Q: What does PBE give for LaBiGa2O6 [I-42m]?
A: The average volume per atom is 12.0 Å³/atom.

Q: What does r2SCAN give for a 2D form of ScTeCl (uniaxial strain of -2% parallel to the shortest primitive vector) (remark: doubtful)?
A: The lattice parameter b is 6.288 Å.

Task: estimate the r2SCAN result for In₂GaAlN₄ [No. 156] (P3m1 ordering, 10% unlike pairs) (remark: doubtful: it includes the strain energy of another functional's geometry).
Answer: energy relative to the P3m1 ordering with 20% unlike pairs -4.442 meV per atom

Task: estimate the LDA result for Mg₅S₄Se [No. 139] (remark: without LO-TO splitting).
Answer: top zone-centre optical mode 354 cm-1

Task: estimate the WC result for KCaCO3F [P-6m2] (-3.6% biaxial strain in the (0001) plane, other dimensions held).
Answer: E(ε) − E(0) 18.91 meV per atom and mean in-plane stress σ∥ (positive = tensile) -6.627 GPa

Q: What does PBE give for Sn3SiO8 [Cmmm] (+2% biaxial strain in the (100) plane)?
A: The lattice constant a is 6.541 Å, the lattice parameter b is 6.746 Å, the c-axis lattice parameter is 6.338 Å, the density ρ is 6.082 g/cc, the mean nearest-neighbour distance is 1.941 Å and the d_min(O–first shell) is 1.858 Å.

Q: What does RPBE give for Ru₂CoNi [No. 10]?
A: The magnetic moment per atom is 0.39 μ_B/atom.

Task: estimate the optB88-vdW result for HfZr₂N₃ [No. 71] (biaxial ε∥ = -1%, (100) plane).
Answer: theoretical Eg 0.00 eV

Q: What does PBEsol give for Ba₂ZrTiO₆ [No. 25] (uniaxial [100] strain of -1.6%)?
A: The electron band mass is 0.67 mₑ.

Task: estimate the PBEsol result for VAs₂ [No. 180].
Answer: N(E) within ~0.2 eV of EF 0.752 states/eV per atom

Q: What does PBE give for MgAg2 [C2/c]?
A: The average volume per atom is 18.2 Å³/atom.

Q: What does PBE give for RhPt₃Al₆ [No. 156] (remark: doubtful: it includes the strain energy of another functional's geometry)?
A: The enthalpy of formation is -0.93 eV/atom.